Formula	Space group	Case	Theory	Remark	Result
hcp Zn	P63/mmc	(10-10) surface, 6.8 Å film	PBEsol	-	mean nearest-neighbour distance 2.586 Å; separation of the film's two opposite outermost atomic planes 4.819 Å; smallest interatomic separation 2.586 Å
V2CoNiSi2	P-4m2	-	PBE	-	average volume per atom 13.5 Å^3/atom
LiMgN	Pnma	(001) surface, 7.5 Å film	PBEsol	-	specific surface energy 1.87 J m-2
cubic ReO3	Pm-3m	-	r2SCAN	doubtful	DOS within ~0.4 eV of EF 0.250 states/eV per atom
B2NP	R3m	(11-20) surface, 8.7 Å film	PBEsol	-	electron affinity 4.71 eV
SnPdTh	F-43m	La_Th, 1-in-8 replacement	r2SCAN	-	cell length a 6.789 Å; average distance from the impurity site to the 4 nearest atoms 3.012 Å; relative change in mean atomic volume 0.428 %
Al5GaP3As3	Cm	-	PET-MAD-S 1.6 (machine-learned potential)	-	average volume per atom 21.7 Å^3/atom
calcite-type aluminum orthoborate	-	zinc-on-boron substitution, 1 in 8	WC	-	total magnetization of the cell 1 μB; maximum local spin moment 0.124 μB